## HfZrOs2 (Fm-3m, #225)
derived from Eliashberg theory (on r²SCAN's linear response, with PBEsol's spin-orbit correction) results
clean-limit depairing current density: 0.00 MA/cm²